DFT results

According to PBEsol, GaAl2PAs2 (space group Imm2) (+6.75% [100]/[001] shear strain) (remark: doubtful) has a mean clamped-ion dielectric constant of 10.26 and a polarization-averaged long-wavelength refractive index of 3.204.